Calculated properties

Crystal  Symmetry  Case  expt.  Theory  Theoretical smallest direct gap [eV]
Sb2Se3  Pnma  sheet, 2 layers  bulk Sb2Se3 (Pnma): smallest direct gap = 1.22 eV  HSE06@PBE  1.351